Computed values

compound & symmetry & case & theory & remark & result \\
\hline
HZO (HfZrO4) & Pc & Ta atom occupying a Hf lattice site next to a Mg atom occupying a Hf lattice site (Ta(Hf)–Mg(Hf)), polar orthorhombic phase, Hf and Zr in alternate (001) planes, charge 0, spin 1/2, about C1 symmetry, nucleus: O with 1 Hf at 2.06 Å and 2 Zr at 2.06 to 2.17 Å, 2.82 Å from the atom with the most spin & DFT-HSE06 & - & ¹⁷O isotropic hyperfine coupling constant -5.10 MHz; ¹⁷O anisotropic HFCC A_aniso (A∥ = A_iso + 2A_aniso) -3.74 MHz; ¹⁷O CQ -1.15 MHz; EFG asymmetry parameter η 0.62; atomic spin population (Voronoi partitioning) 0.019 electrons; spin-up minus spin-down s occupation in the atom's PAW sphere 0.001 electrons \\
amorphous gallium zinc oxide with an atomic Ga:Zn ratio of 2:1 & - & O atom (bonded to 3 Ga; 2.97 Å from the defect) at an O vacancy (charge +2; the missing O was bonded to 3 Ga; nearest metals Ga at 2.1 Å, Ga at 2.1 Å, Ga at 2.6 Å, Ga at 2.8 Å and Zn at 2.9 Å) & DFT-r2SCAN & not checked against measurements; a learned potential made the glass; without the cell's charged background, about 0.2 eV higher per unit of positive charge; with the core hole its sign may differ & initial-state O 1s core-level binding energy shift relative to the O average in the defect-free film 0.25 eV; initial-state O 1s core-level binding energy shift relative to the same atom in the defect-free structure 0.28 eV \\
aqueous equilibrium [Au(SO4)(H2O)]⁻ + SO4²⁻ ⇌ [Au(SO4)2]³⁻ + H2O & - & ligand, in any protonation state: sulfate & PBE0-D3(BJ)/SMD//B3LYP-D4 with 12 explicit outer waters & the same calculation in ωB97M-V/SMD missed its lab check; the method's mean absolute error on like measurements is 3.3 log units & log10 K_assoc at T = 25 °C -2.9 \\
Nb-site In in amorphous NbN & - & mean over sites & PBEsol on r2SCAN geometries & not checked against measurements; a learned potential made the glass; some hops end in hardly any well; sites were chosen for an easy hop of the host's atom & migration energy for exchange with a neighbouring Nb vacancy 0.51 eV \\
the reaction AlH(N(CH3)2)* → AlH* + N(CH3)2* on Al/Ru-terminated RuAl(110) & - & - & RPBE//rev-vdW-DF2 & - & barrier height from the adsorbed reactant to the transition state 1.66 eV \\
Mo(CO)6 on the (101) surface of α-cristobalite SiO2 carrying 4.9 F atoms per nm² & - & coverage 0.61 per nm², intact & HSE06-D3//r2SCAN+rVV10 & not checked against measurements & Ead (negative values indicate attraction to the surface) -0.55 eV \\
hydrogenated a-SiC containing 42 atom % H (Si40C44H60 supercell) & - & reaction Si-H + CH3OH → Si-OCH3 + H2 of one molecule with one Si-H bond, mean over 3 typical bonds & r2SCAN+rVV10 & this method missed its lab check on reaction energies; the glass is a bond-switching model & E_products − E_reactants (free molecule and empty glass as reactants, byproduct removed to the gas phase) -0.06 eV \\
β-silicon nitride & P63/m & Cd atom occupying a Si lattice site (Cd(Si)), charge -2, no free-carrier scattering, 1e20 defects/cm³ & r2SCAN + T-matrix and Boltzmann transport & this method missed its lab check on dopants that give free carriers; this method makes the pure crystal's conductivity far too high & ⟨τph-def⁻¹⟩ at 2 THz (mass difference only) 1.5 ns⁻¹; ⟨τph-def⁻¹⟩ at 3 THz (mass difference only) 14 ns⁻¹; ⟨τph-def⁻¹⟩ at 4 THz (mass difference only) 54 ns⁻¹; ⟨τph-def⁻¹⟩ at 6 THz (mass difference only) 190 ns⁻¹; ⟨τph-def⁻¹⟩ at 8 THz (mass difference only) 91 ns⁻¹; ⟨τph-def⁻¹⟩ at 12 THz (mass difference only) 65 ns⁻¹ \\
pristine W(110) & - & surface W atom (bonded to 10 W, and to In of the adsorbate; level with the adsorbate-free surface's top heavy atom; one of 3 alike) beside reacted InCl3 (split into In (on W) and 3 × Cl (on W)), coverage 0.88 per nm² & RPBE ΔSCF on r2SCAN+rVV10 geometries & its lab check passed, but had no case like this; other products may be lower & W 4f7/2 core-level binding energy relative to EF (calibrated against one experimental peak) 31.02 eV; W 4f7/2 core-level shift with respect to the substrate line -0.37 eV \\
lone Au ad-atom on Ag(100) & - & - & transition-state theory on PBEsol with r2SCAN+rVV10's prefactor & the same calculation in r2SCAN+rVV10 missed its lab check on barriers & surface-diffusion hop rate per path, lowest-barrier direction, 25 °C 6.6 s⁻¹; surface-diffusion hop rate per path, lowest-barrier direction, 100 °C 1300 s⁻¹; surface-diffusion hop rate per path, lowest-barrier direction, 250 °C 580000 s⁻¹; surface-diffusion hop rate per path, lowest-barrier direction, 400 °C 1.7e+07 s⁻¹ \\
isolated selenium atom on freestanding graphene with a one-ring, six-atom nanopore whose 6 rim carbons are replaced by oxygen & - & at the transition state for passing through & r2SCAN+rVV10 & - & total spin magnetic moment 2 μ_B \\
OH-terminated anatase TiO2(001) (4.7 terminal OH nm⁻²) & - & Ti atom (bonded to 4 Cl, and to O of the surface) of intact adsorbed TiCl4, coverage 0.78 per nm² & r2SCAN ΔSCF on r2SCAN+rVV10 geometries & not checked against measurements; the real surface's full reconstruction is left out; a bond of the surface opens; less sure for a transition metal in a compound & Ti 2p3/2 binding-energy shift excluding final-state relaxation, relative to Ti coordinated to 4 Cl in gaseous TiCl4 -0.04 eV \\
single Cd atom on free-standing ML 1T-HfSe2 with a top-bottom Se vacancy pair at the shortest possible separation & - & - & rev-vdW-DF2 on r2SCAN+rVV10 geometries & not checked against measurements; the empty opening is metastable & penetration barrier through the sheet from the landing site 1.19 eV; through-sheet diffusion barrier from the deepest site 1.19 eV \\
amorphous multicomponent oxide with In, Ga and Zn cations in a mole ratio of 1:4:1 & - & O atom (bonded to 1 In, 1 Ga and 1 Zn; 3.74 Å from the defect) at an O vacancy holding one H (charge +1; as H on metal; the missing O was bonded to 3 Ga; nearest metals Ga at 1.7 Å, Ga at 1.9 Å, Ga at 2.4 Å, Ga at 3.6 Å and Ga at 3.8 Å) & HSE06 on r2SCAN geometries & such values missed their lab check; a learned potential made the glass & ¹⁷O QCC (C_Q) -4.35 MHz \\
clean InP(110) & - & reaction H2O → OH* + H* (dissociative adsorption), 1.47 nm² cell & r2SCAN+rVV10 & not checked against measurements & adsorption energy of the reactant before it reacts (negative values mean binding) -0.99 eV; reaction energy ΔE, separated reactants → product 0.33 eV; best-site reaction energy, separated reactants to product (best of the sites found) -0.48 eV \\
amorphous gallium zinc oxide with an atomic Ga:Zn ratio of 1:5 & - & Zn atom (neighbours O at 1.96, 2.04, 2.10 and 2.30 Å; H at 1.68 Å; nearest metal Zn at 2.67 Å; 1.68 Å from the defect) at interstitial H (charge -1; as H on metal; nearest metals Zn at 1.7 Å, Zn at 1.8 Å, Zn at 2.8 Å, Zn at 3.3 Å and Zn at 3.4 Å) & HSE06 ΔSCF on r2SCAN geometries & not checked against measurements; a learned potential made the glass; usually not the lowest form at this charge; without the cell's charged background, about 0.2 eV higher per unit of positive charge & Zn 2p core-level shift (CLS) from the mean Zn binding energy in the pristine film -0.36 eV \\
the gas-phase reaction CHCCHCCO → CHCCCCO + H & - & - & r2SCAN-D4//PBE0-D3(BJ) & - & 298 K enthalpy of reaction 309.8 kJ/mol \\
Ru(CO)4 on CO/Ru(0001) at a precoverage of 3.9 CO/nm² & - & 1.02 nm² cell & r2SCAN+rVV10//rev-vdW-DF2 & the same calculation in rev-vdW-DF2 missed its lab check on clean surfaces; a ligand is bound by another atom than usual; an adsorbed state may be short-lived & adsorption energy, with more negative values meaning stronger binding -4.73 eV \\
TaP & I41md & free-standing 0.57 nm thick (001) film, 4 atomic layers, unlike faces with the top one Ta-terminated, with 9 O atoms/nm² adsorbed in an ordered layer on the top face & DFT-r2SCAN & not checked against measurements; for the clean film: magnetic here, unlike the bulk, perhaps spuriously & adsorption energy per O atom relative to ½ O2 (negative = bound, no ZPE) -4.79 eV \\
hafnium carbide (HfC) & Fm-3m & Ag impurity, rich limits set by the pure elements or spontaneous vacancies, ignoring other compounds & optB86b-vdW on r2SCAN geometries & the same calculation in r2SCAN missed its lab check & equilibrium activation energy for diffusion by the C vacancy mechanism, relative to its most stable site (Hf-rich limit) 3.63 eV; equilibrium activation energy Q for diffusion via C vacancies in the C-rich limit, measured from its lowest-energy site 5.04 eV \\
bare Mo(110) surface & - & band of the symmetric Mo-N stretch of NH2 bonded to two Mo (one mode per cell) at the reacting site before the step NH2* → NH* + H* (earlier: NH2 is adsorbed alone), 1.1 nm² cell & r2SCAN+rVV10 & not checked against measurements & out-of-plane IR intensity per cell 0.8 km/mol \\
InGaZnO4 quenched into the amorphous state at 270 K ps⁻¹ & - & O atom (neighbours Ga at 1.92 Å (which has 5 O), Zn at 1.98 Å (5 O), In at 2.08 Å (6 O)), defect-free, quenched sample 8, 1 eV broadening, energy scale calibrated to ZnO's measured peak & r2SCAN with half a core hole & such values missed their lab check; a learned potential made the glass & leading-edge position of the O K-edge XAS at σ_abs = 0.25 Mb 531.68 eV; centroid energy of the O K-edge absorption spectrum between 528 and 548 eV 538.73 eV; O K-edge XANES peak energy (peak 1 of 4) 533.7 eV; absorption peak position E_peak at the O K edge (peak 2 of 4) 537.2 eV; oxygen K-edge NEXAFS peak position (3rd peak out of 4) 538.7 eV; photon energy of the 4th of 4 absorption maxima at the oxygen K edge 541.0 eV \\
fluorinated α-Al2O3(0001) with 10.2 F/nm² & - & ligand transfer F* + Al(CH3)3 → CH3* + AlF(CH3)2, which hands CH3 to a top Al atom (originally bonded to 2 O and 2 F), 1.37 nm² cell & rev-vdW-DF2//r2SCAN+rVV10 & r2SCAN+rVV10 missed its lab check on barriers; a higher saddle may lie on the way; a more strongly bound state lies off this path; the saddle may be that of another motion; the starting site has a lower form & maximum energy climb along the path through desorption, from any state to a later one 0.92 eV \\
wurtzite AlN & P63mc & Hf on Al's site next to interstitial H, charge -1, spin 1/2, about C1 symmetry, nucleus: Al with 4 N at 1.87 to 1.92 Å, 2.97 Å from the atom with the most spin & DFT-HSE06 & the isotropic part lacks core polarization & isotropic hyperfine parameter a for ²⁷Al 11.0 MHz; ²⁷Al dipolar hyperfine coupling b (A∥ = a_iso + 2b) 7.93 MHz \\